## GaZn2LiSe4 [#121], aluminum-for-gallium substitution, 1 in 4
MACE-MPA-0 (machine-learned potential) results
substitutional energy: -0.67 eV

## Pt5ZrAs [#123], silicon-for-arsenic substitution, 1 in 4
PBEsol results
substitutional energy: -1.68 eV

## Be17Zr2 [R-3m], Na substituting for Zr, 1 in 4
r2SCAN results
substitutional energy: 4.08 eV

## Al3GaZn4Y2 [#115], mercury-for-gallium substitution, 1 in 4
PBEsol results
substitutional energy: 0.32 eV

## V2Nb [#227], titanium-for-niobium substitution, 1 in 8
HSE06 results
remark: doubtful: it includes the strain energy of another functional's geometry
substitutional energy: 0.61 eV

## In3Zn2 [#194], mercury-for-indium substitution (10-fold site), 1 in 18
r2SCAN results
remark: doubtful
substitutional energy: 0.20 eV

## InBi3Se6 [#11], sulfur-for-selenium substitution (site 2 of 6), 1 in 24
HSE06 results
substitutional energy: 0.06 eV

## ZrCuP2 [#129], cobalt-for-copper substitution, 1 in 8
HSE06 results
substitutional energy: 0.02 eV

## Ga3In4As7 [#8], aluminum-for-indium substitution (site 3 of 4), 1 in 12
PBEsol results
substitutional energy: -0.49 eV

## Hf5CuPb3 [P63/mcm], In substituting for Pb, 1 in 12
PBEsol results
substitutional energy: -0.10 eV

## Zr2ScMgC [#123], oxygen-for-carbon substitution, 1 in 6
PBEsol results
substitutional energy: -4.47 eV

## antifluorite Mg2Ge [#225], tin-for-magnesium substitution, 1 in 32
r2SCAN results
substitutional energy: 1.85 eV

## CoCr2O4 [I41/amd], Ga substituting for Co, 1 in 4
PBEsol results
substitutional energy: -1.15 eV

## Cu3SbSe4 [#121], platinum-for-antimony substitution, 1 in 4
PBEsol results
substitutional energy: 0.47 eV

## Co3V [#221], hafnium-for-vanadium substitution, 1 in 8
PET-OMat-S (machine-learned potential) results
substitutional energy: -0.20 eV

## AlGa4Ir [#140], silicon-for-gallium substitution, 1 in 16
SOGGA results
substitutional energy: -0.20 eV